As8 S14 (#2) / r²SCAN+rVV10 / formation energy per atom: -0.07 eV atom⁻¹
Cl3 Cu2 O4 Tc1 (#4) / r2SCAN meta-GGA / formation energy per atom: -1.03 eV atom⁻¹